First-principles data

Q: What does DD-PBE0 give for hydrogen interstitial defect in amorphous In-Ga-Zn oxide of metal composition In:Ga:Zn = 1:3:6 (number of atoms: 154, sample index: 8, Fermi level: CBM, reference: ½H<sub>2</sub>) (remark: a learned potential made the glass; the activation energy is too high, to judge by measurements)?
A: The lowest formation energy plus long-range migration barrier (charge +1) is 0.88 eV.

Q: What does HSE06 (relaxed in HSE06) give for interstitial hydrogen in amorphous gallium zinc oxide (Ga:Zn = 1:1) (number of atoms: 162, sample index: 7, Fermi level: CBM, reference: ½H<sub>2</sub>) (remark: a learned potential made the glass; the activation energy is too high, to judge by measurements)?
A: The lowest formation energy plus long-range migration barrier (charge +1) is 0.93 eV.

Q: What does DD-PBE0 give for O vacancy in amorphous In–Ga–O with a cation ratio In:Ga of 3:1 (number of atoms: 180, sample index: 4, Fermi level: CBM, reference: ½O<sub>2</sub>) (remark: a learned potential made the glass; not checked against measurements; the highest saddle's energy is only estimated; corrected for the glass's own relaxation; a lower path may be missing)?
A: The lowest formation energy plus long-range migration barrier (charge +2) is 2.97 eV.

Task: estimate the DD-PBE0 result for oxygen vacancy (V_O) in low-density amorphous InGaZnO<sub>4</sub> (ρ = 5.24 g/cm³) (number of atoms: 168, sample index: 7, Fermi level: CBM, reference: ½O<sub>2</sub>) (remark: a learned potential made the glass; not checked against measurements; corrected for the glass's own relaxation; a lower path may be missing).
Answer: lowest formation energy plus long-range migration barrier (charge +2) 5.01 eV

Q: What does HSE06 give for an O vacancy in amorphous In-Ga-Zn oxide (In:Ga:Zn = 1:3:2) (168-atom sample no. 6, Fermi level at the conduction band minimum, against ½O2) (remark: a learned potential made the glass; not checked against measurements)?
A: The lowest formation energy plus long-range migration barrier (charge +2) is 4.41 eV.

Task: estimate the HSE06 result for hydrogen interstitial defect in amorphous In-Ga-Zn oxide of metal composition In:Ga:Zn = 3:1:2 (number of atoms: 168, sample index: 3, Fermi level: CBM, reference: ½H<sub>2</sub>) (remark: a learned potential made the glass; the activation energy is too high, to judge by measurements; corrected for the glass's own relaxation).
Answer: lowest formation energy plus long-range migration barrier (charge +1) 0.11 eV

Task: estimate the HSE06 (relaxed in HSE06) result for an O vacancy in amorphous In-Ga oxide (In:Ga = 1:1) (mean over samples, Fermi level at the conduction band minimum, against ½O2) (remark: a learned potential made the glass; not checked against measurements).
Answer: lowest formation energy plus long-range migration barrier (charge +2) 3.42 eV

Q: What does r2SCAN give for interstitial hydrogen in amorphous indium gallium oxide (In:Ga = 2:1) (average over samples, Fermi energy at the conduction band bottom, with respect to ½H<sub>2</sub>) (remark: a learned potential made the glass; the activation energy is too high, to judge by measurements)?
A: The lowest formation energy plus long-range migration barrier (charge +1) is -0.03 eV.

Q: What does r2SCAN give for O vacancy in amorphous In–Ga–Zn–O with a cation ratio In:Ga:Zn of 5:1:6 (number of atoms: 162, sample index: 3, Fermi level: CBM, reference: ½O<sub>2</sub>) (remark: a learned potential made the glass; not checked against measurements; corrected for the glass's own relaxation)?
A: The lowest formation energy plus long-range migration barrier (charge +2) is 2.64 eV.

Task: estimate the HSE06 (relaxed in HSE06) result for interstitial hydrogen in amorphous gallium zinc oxide (Ga:Zn = 1:2) (number of atoms: 156, sample index: 1, Fermi level: CBM, reference: ½H<sub>2</sub>) (remark: a learned potential made the glass; the activation energy is too high, to judge by measurements).
Answer: lowest formation energy plus long-range migration barrier (charge +1) 0.82 eV

Task: estimate the HISS result for O vacancy in amorphous In–Ga–Zn–O with a cation ratio In:Ga:Zn of 1:4:1 (number of atoms: 174, sample index: 6, Fermi level: CBM, reference: ½O<sub>2</sub>) (remark: a learned potential made the glass; not checked against measurements; the highest saddle's energy is only estimated).
Answer: lowest formation energy plus long-range migration barrier (charge +2) 6.25 eV

Task: estimate the HSE06 (relaxed in HSE06) result for O vacancy in amorphous In–Ga–Zn–O with a cation ratio In:Ga:Zn of 3:2:1 (number of atoms: 174, sample index: 3, Fermi level: CBM, reference: ½O<sub>2</sub>) (remark: a learned potential made the glass; not checked against measurements; corrected for the glass's own relaxation).
Answer: lowest formation energy plus long-range migration barrier (charge +2) 3.13 eV